DFT results

DFT-r2SCAN predicts that the (10-11) surface of ScHf4N5 (R-3m) (ending in N over N, Hf, Hf, N and Sc and, on the other side, ending in N over Hf, Hf, N and Sc) has an averaged surface energy E_surf of 2.51 J/m^2 and a mean tensile surface stress τ (in-plane average) of 0.3 N/m.
r2SCAN with HSE06 band edges predicts that O-site F in KNaNdTaO₅ (P4/nmm, tetragonal) (8j, frac. coords. 0.02 0.02 0.67) (remark: further charges may be stable) has a number of unpaired electrons (q = +1) of 0.00 and a number of unpaired electrons (q = 0) of 1.
DFT-HSE06 predicts that the (11̄0) MoSb₂O₆ surface (P1̄, triclinic) (outermost layer O, subsurface MoSb₂, O and 2 O, from the bulk band edges) has an IP of 6.94 eV.
DFT-r2SCAN predicts that the (11-20) surface of Hf3Ti3NiSb2 (P-62m) (ending in Ti over 2 Hf) has a workfunction of 3.68 eV.